Calculated properties

Calculations on Cu₃AsSe₄ [I4̄2m] (r2SCAN-optimized geometry) with HSE06 + Boltzmann transport with a constant relaxation time (remark: the same calculation in r2SCAN missed its lab check on Hall coefficients for a constant mean free path; its Fermi surface is small, so slight doping could change this greatly; a component's sign depends on the scattering that is assumed) yield a low-field Hall coefficient R_0 for H ∥ a at T = 295 K of -239 ×10⁻¹⁰ m³/C, a R_H (ordinary, B → 0, B ∥ c, T = 295 K, negative if electron-like) of -246 ×10⁻¹⁰ m³/C and an ordinary Hall coefficient R_0 in the weak-field limit at 295 K, averaged over directions (negative for electron-like carriers) of -242 ×10⁻¹⁰ m³/C. With PBEsol + Boltzmann transport with a constant mean free path, we obtain for Rh2P [Fm-3m] (r2SCAN structure) (remark: the same calculation in r2SCAN missed its lab check) a low-field Hall coefficient R_0 at T = 295 K of 2.45 ×10⁻¹⁰ m³/C.